According to r²SCAN+rVV10, Na3AcNp2Te6 [C2/m] has an average electron effective mass of 0.45 m0.

At the r²SCAN+rVV10 level, Sb2SiTe4 [R-3m, rhombohedral] shows an average electron effective mass of 0.15 m0.

According to r²SCAN+U, CrRb3F6 [Fm-3m, cubic] has an average electron effective mass of 4.90 m0.

According to r2SCAN, TiZrCuO5 [P2_12_12_1, orthorhombic] has an average electron effective mass of 6.90 m0.

According to r²SCAN+rVV10, C14H16O2 [P-1, triclinic] has an average electron effective mass of 8.40 m0.

At the r2SCAN level, K2CuRhCl6 [Fm-3m] shows an average electron effective mass of 0.47 m0.

At the r²SCAN+U level, Pa2NiO6 [Pnnm, orthorhombic] shows an average electron effective mass of 41.00 m0.

According to r²SCAN+U, CrCaO3 [P-1, triclinic] has an average electron effective mass of 5.10 m0.